BiTe2 (#164); r2SCAN+D4; magnetic moment: 0.0 μB/atom
YBiCl6 (#146); PBEsol; magnetic moment: 0.0 μB/atom
Rb2KCd7TlIn3Sb13 (#8); r2SCAN+rVV10; magnetic moment: 0.0 μB/atom
PbFe2O4 (#4); r2SCAN+U; magnetic moment: 0.0 μB/atom
LiIn3AlP3TeS (#44); r2SCAN+rVV10; magnetic moment: 0.0 μB/atom
Cs3RbAuCl3 (Pm-3m); r2SCAN; magnetic moment: 0.0 μB/atom
KHf2Zr4As3Te6 (#38); r2SCAN; magnetic moment: 0.0 μB/atom
Ga3OCl5 (#2); r2SCAN+rVV10; magnetic moment: 0.0 μB/atom
TaBO4 (#88); r2SCAN; magnetic moment: 0.0 μB/atom
AgCd4P11 (#216); r2SCAN; magnetic moment: 0.0 μB/atom
AlWO4 (#31); PBEsol; magnetic moment: 0.0 μB/atom
CuP3 (#204); r2SCAN; magnetic moment: 0.0 μB/atom
Ge3P4 (#62); HSE06; magnetic moment: 0.0 μB/atom
MgZr2N3 (#164); r2SCAN+rVV10; magnetic moment: 0.0 μB/atom
Li3MnAl3O8 (#166); r2SCANh; magnetic moment: 0.0 μB/atom
LiNb3O8 (#14); r2SCAN; magnetic moment: 0.0 μB/atom
Pd3ZnAl2 (#51); r2SCAN; magnetic moment: 0.0 μB/atom
ZnTe (#63); r2SCAN+rVV10; magnetic moment: 0.0 μB/atom
BaAg3 (Pmma); r2SCAN+rVV10; magnetic moment: 0.0 μB/atom
(SF3)(BF4) (#121); r2SCANh; magnetic moment: 0.0 μB/atom
Sc2NbB4 (#44); r2SCAN+rVV10; magnetic moment: 0.0 μB/atom
Tb2Sc2Ge2H3 (#139); r2SCAN (remark: 4f moments left out); magnetic moment: 0.1 μB/atom
La3Cu3Bi2Sb2 (#199); r2SCAN; magnetic moment: 0.0 μB/atom
BaZnOS (Cmcm); HSE06; magnetic moment: 0.0 μB/atom
rock-salt CsH (Fm-3m); r2SCAN; magnetic moment: 0.0 μB/atom
Y3Te2Se2 (#12); r2SCAN+rVV10; magnetic moment: 0.0 μB/atom
CsBi(CO3)2 (#2); rev-vdW-DF2; magnetic moment: 0.0 μB/atom
SiTe2 (I-42d); HSE06; magnetic moment: 0.0 μB/atom
BaMn2NHTe2 (#44); r2SCAN; magnetic moment: 0.0 μB/atom
SnSi4 (#63); r2SCAN; magnetic moment: 0.0 μB/atom
TiTaNb4Sn2 (P-4m2); r2SCAN; magnetic moment: 0.0 μB/atom
MgCdP4 (#22); r2SCAN+rVV10; magnetic moment: 0.0 μB/atom